Crystal; Symmetry; System; Functional; Result
(011)-oriented Co₆FeMn surface; Amm2; half a layer of Co termination above 2 Co and FeCo and, on the other side, half a layer of Co termination above MnCo; DFT-r2SCAN; "average surface energy of the two slab faces 2.71 J m-2; mean tensile surface stress averaged over in-plane directions 1.7 N/m"
Y3Mg3Ir2Pd; P-62m; (11-20) surface, ending in half a plane of Mg over 2 Mg and, on the other side, ending in half a plane of Mg over 2 Y; DFT-r2SCAN; "average surface energy of the two slab faces 1.19 J m-2; mean tensile surface stress averaged over in-plane directions 1.8 N/m"
(110)-oriented ZnGeAsP surface; I2₁2₁2₁; ZnGeAs₂ termination above ZnGeP₂ and, on the other side, ZnGeP₂ termination above ZnGeAs₂; DFT-r2SCAN; "average surface energy of the two slab faces 0.79 J m-2; E_CBM − ESS (lowest unoccupied surface state) 0.59 eV; mean tensile surface stress averaged over in-plane directions 0.7 N/m"
(101)-oriented Nb₂Sr₃O₇ surface; I4/mmm; Sr termination above O, Sr and O and, on the other side, O termination above Sr and O; DFT-r2SCAN; "average surface energy of the two slab faces 1.13 J m-2; mean tensile surface stress averaged over in-plane directions 1.2 N/m"
(001)-oriented Co₆Ca₂P₅ surface; I4/mmm; P termination above 2 Co and P and, on the other side, Ca termination above P, 2 Co and P; DFT-r2SCAN; "average surface energy of the two slab faces 1.06 J m-2; mean tensile surface stress averaged over in-plane directions 3.1 N/m"
(001)-oriented CuGdAs₂ surface; P4/nmm; Gd termination above As and, on the other side, 2 As termination above Gd; DFT-r2SCAN; "average surface energy of the two slab faces 1.42 J m-2; mean tensile surface stress averaged over in-plane directions -1.3 N/m"
(0001)-oriented Mn₃YBa₄O₁₂ surface; R3̄m; 2 O (out of 3 O) termination above Ba and Mn and, on the other side, O (out of 3 O) termination above Mn; DFT-r2SCAN; "average surface energy of the two slab faces 0.82 J m-2; mean tensile surface stress averaged over in-plane directions -0.8 N/m"
BaPd3Cu2; P6/mmm; (10-11) surface, ending in half a plane of Cu over Pd and, on the other side, ending in half a plane of Cu over BaPd2; DFT-r2SCAN; "average surface energy of the two slab faces 1.34 J m-2; mean tensile surface stress averaged over in-plane directions 1.1 N/m"